According to PET-MAD-S 1.6 (machine-learned potential), V$_3$Te$_4$ [P6$_3$/m, #176] has a ΔE$_f$ of -0.33 eV/atom.

According to revTPSS, Y6NbO12 [R-3] (remark: doubtful: it includes the strain energy of another functional's geometry) has a ΔE$_f$ of -3.37 eV/atom.

At the HSE06 level, ordered ZnS$_{0.25}$Se$_{0.5}$Te$_{0.25}$ [R3m, #160] shows a ΔE$_f$ of -0.80 eV/atom.

At the HSE06 level, alpha-zirconium monosilicide [Pnma, #62] (remark: doubtful: it includes the strain energy of another functional's geometry) shows a ΔE$_f$ of -1.03 eV/atom. As measured, ZrSi (Pnma) has a formation enthalpy of -37 kcal/mol (FeB type, 298 K).

According to RPA@r2SCAN, SrAgIn$_2$Ge [I4mm, #107] has a ΔE$_f$ of -0.35 eV/atom.

According to r2SCAN, YInSSe [R3m] has a ΔE$_f$ of -1.56 eV/atom.

According to PET-OMat-S (machine-learned potential), La$_2$FeSn [R3m, #160] (remark: not the ground state) has a ΔE$_f$ of -0.18 eV/atom.

According to SOGGA11, SrIn$_5$ [P6/mmm, #191] has a ΔE$_f$ of -0.26 eV/atom.

At the PBEsol level, AlAgZn [P-6m2] shows a ΔE$_f$ of 0.08 eV/atom.

At the HSE06 level, TiMoAl$_2$ [Imm2, #44] shows a ΔE$_f$ of -0.30 eV/atom.

According to r2SCAN, Ba$_2$PdPtH$_8$ [C2/m, #12] has a ΔE$_f$ of -0.57 eV/atom.

At the rMS-RPBEl level, aluminum monotelluride (AlTe) [R$\bar{3}$m, #166] (remark: doubtful: it includes the strain energy of another functional's geometry) shows a ΔE$_f$ of -0.40 eV/atom.

According to HSE06, TaTi$_3$C$_2$N$_2$ [P3m1, #156] (remark: doubtful: it includes the strain energy of another functional's geometry) has a ΔE$_f$ of -1.00 eV/atom.

At the HSE06 level, Hf$_4$PdPt$_3$Ge$_4$ [P$\bar{4}$3m, #215] shows a ΔE$_f$ of -1.08 eV/atom.

According to LDA, HfZr$_5$N$_6$ [P4/mmm, #123] has a ΔE$_f$ of -2.20 eV/atom.

According to PBEsol, TlIn$_4$I$_2$Br$_3$ [Imm2, #44] has a ΔE$_f$ of -0.66 eV/atom.